| formula | symmetry | system | functional | result |
|---|---|---|---|---|
| P₂SeS₄ | C2 | - | r2SCAN | density 2.46 g/cm³; energy above competing phases 47 meV/atom; cohesive energy 3.16 eV/atom |
| TlAuSe | Pnma | temperature: 750, phases: both | r2SCAN+rVV10 | volume of the crystal at 750 K, by ab initio dynamics 28.83 Å³ per atom |
| manganese diphosphide | Pnnm | - | r2SCAN+rVV10 | largest atomic moment 1.61 μB; magnetisation 0.00 T; size of the spin polarisation at Fermi level 0.00 %; lead of parallel spins over the best other order -41.8 meV per magnetic atom |
| Cd3SnP2S2 | P-4 | - | r2SCAN+rVV10 | volume 25 Å³/atom |